DFT results

YSc2N3 (Cmcm)
functional: DFT (r2SCAN)
energy of formation: -2.05 eV per atom

rammelsbergite (NiAs2) (Pnnm)
functional: DFT (LDA)
remark: doubtful: it includes the strain energy of another functional's geometry
energy of formation: -0.31 eV per atom

CoNi2Cu3 (P3m1)
functional: BLYP
remark: doubtful: it includes the strain energy of another functional's geometry
energy of formation: 0.10 eV per atom

ScVSi2 (Pmn2_1)
functional: DFT (PBE)
energy of formation: -0.61 eV per atom

RbWN2F (P4/mmm)
functional: DFT (PBEsol)
energy of formation: -0.84 eV per atom

TiHfCN (R3m)
functional: r²SCAN+SOC
remark: doubtful: it includes the strain energy of another functional's geometry
energy of formation: -1.52 eV per atom

wurtzite indium arsenide (P6_3mc)
functional: r²SCAN+SOC
remark: doubtful: it includes the strain energy of another functional's geometry
energy of formation: -0.39 eV per atom
experiment: InAs (F-43m): formation enthalpy = -58.6 kJ/mol, or -0.304 eV/atom (298 K)

TiSnSe4O12 (P-1)
functional: DFT (PBEsol)
energy of formation: -1.37 eV per atom